Calculations on a B–C defect pair (BAl–CN) in wurtzite aluminum nitride (charge +2, spin 1/2, about Cs symmetry, nucleus: N with 4 Al at 1.86 to 1.93 Å, 3.32 Å from the atom with the most spin, mean of 2 alike) with r2SCAN on HSE06 geometries (remark: the sign means little, as η is near 1) yield a ¹⁴N nuclear quadrupole coupling constant of 0.50 MHz.

With PBEsol on HSE06 geometries, we obtain for As on N's site next to interstitial H in wurtzite GaN (P63mc) (charge 0, spin 1/2, about Cs symmetry, nucleus: N with 4 Ga at 1.90 to 1.96 Å, 1.96 Å from the atom with the most spin, mean of 2 alike) (remark: this charge is never the stable one; the sign means little, as η is near 1) a ¹⁴N nuclear quadrupole coupling constant of 0.81 MHz.